Simulation summary

Calculations on As on N's site next to interstitial Li in wurtzite GaN (P63mc) (charge +1) with r²SCAN (remark: such values missed their lab check, which had only other elements) yield an initial-state Ga 2p binding-energy shift from the perfect crystal (mean over 2 atoms 1.9 Å from the defect's centre) of 0.79 eV, an initial-state Ga 2p binding-energy shift from the perfect crystal (one atom 2.6 Å from the defect's centre) of 0.79 eV, an initial-state Ga 2p binding-energy shift from the perfect crystal (one atom 2.9 Å from the defect's centre) of 0.71 eV, an initial-state Ga 2p binding-energy shift from the perfect crystal (one atom 3.0 Å from the defect's centre) of 0.46 eV, an initial-state Ga 2p binding-energy shift from the perfect crystal (one atom 3.3 Å from the defect's centre) of 0.42 eV and an initial-state Ga 2p binding-energy shift from the perfect crystal (mean over 2 atoms 3.5 Å from the defect's centre) of 0.56 eV.